Calculated properties

With r2SCAN meta-GGA, we obtain for KBa₃Sr₄Ir₄Ta₄O₂₄ in P4̄3m, No. 215 a net magnetic moment μ of 0.00 Bohr magnetons per atom. Calculations on molybdic anhydride in C2, No. 5 with r2SCAN meta-GGA yield a net magnetic moment μ of 0.00 Bohr magnetons per atom. With DFT (PBEsol), we obtain for Ta₇MoN₈ in P6̄m2, No. 187 a net magnetic moment μ of 0.00 Bohr magnetons per atom. With r²SCAN+rVV10, we obtain for BaHgTe2 in P21/c a net magnetic moment μ of 0.00 Bohr magnetons per atom.